Σ7 (21-30) twin boundary in WC-type TaN
functional: PBEsol + spin-orbit coupling + Landauer transport
remark: the same calculation in r2SCAN missed its lab check on pure metals' clean boundaries; may include another fault beside the boundary; a lower structure may exist; sensitive to the cell, as the crystal has few channels; may not be converged
specific resistance: 178 fΩ m²
mean electron reflection probability: 75.5 %
Landauer conductance per area: 0.004239 ×10¹⁵ S/m²